Relaxed structures from a DFT study of the gas-phase protolysis InF3 + CH3SH → In(CH3S)F2 + HF

They can include metastable forms and fragments. Learned potentials proposed many of the starting structures.

A free molecule (1 C, 2 F, 3 H, 1 In and 1 S atoms, singlet), relaxed in ωB97X-D3(BJ):
8
pbc="F F F"
In 0.203 -0.174 -1.699
C -0.212 -0.037 1.442
H -0.942 0.756 1.242
H -0.443 -0.497 2.412
H 0.797 0.391 1.484
S -0.323 -1.379 0.212
F 0.574 1.729 -1.568
F 0.345 -0.789 -3.525

The reactants' complex (1 C, 3 F, 4 H, 1 In and 1 S atoms, singlet), relaxed in ωB97X-D3(BJ):
10
pbc="F F F"
In -0.141 1.581 0.7
F -0.382 2.089 -1.171
F -1.632 0.547 1.436
F 0.884 2.706 1.904
C -0.048 -1.22 -0.912
H -0.085 -0.578 -1.802
H 0.22 -2.246 -1.191
H -1.014 -1.183 -0.393
S 1.249 -0.523 0.145
H 0.949 -1.173 1.284
